First-principles data

Crystal, Symmetry, Method, ΔH_f [eV per atom], lab value
MoLi3F6, "P-3c1, trigonal", r2SCAN+U, -3.04, -
ordered Ta0.5Nb0.5S3, "Pm, monoclinic", rev-vdW-DF2, -0.88, -
HfGa5Sm3O14, "P1, triclinic", DFT (r2SCAN), -2.76, -
Cu2ZnAl, Fm-3m, DFT-PBE, -0.15, -
BeHCO, "P-3m1, trigonal", optB86b-vdW, -1.41, -
KIO3, I-42m, DFT (r2SCAN), -0.99, KIO3 (monoclinic): formation enthalpy = -121.5 kcal/mol (298 K)
LuBaNaF6, "I-4, tetragonal", DFT (r2SCAN), -3.91, -
PtIrP, "F-43m, cubic", DFT (r2SCAN), -0.35, -
BiSbCl6, "Fddd, orthorhombic", r2SCAN+rVV10, -1.09, -
Zr2MgCaN4, "I-4m2, tetragonal", DFT (r2SCAN), -1.61, -
half-Heusler BiCuMg, -, r2SCAN+rVV10, -0.14, -
GaSbCl6, P21/c, r2SCAN+rVV10, -1.24, -